Simulation summary

When GeMg2Se6Sn (#146) is calculated with HSE12s, the theoretical band gap is 0.78 eV. We ran mBEEF on AlIn3S2Si2 (#5) and found that its theoretical band gap is 1.41 eV. We ran HSE06 on the cesium lanthanum sulfide CsLaS2 (#166) (on the lattice of CsErS2) and found that its theoretical band gap is 3.00 eV. Experiment gives MgSe (zinc blende, F-43m) a band gap of 4.05 eV (300 K). When the magnesium selenide MgSe (#156) is calculated with WC, the theoretical band gap is 2.49 eV.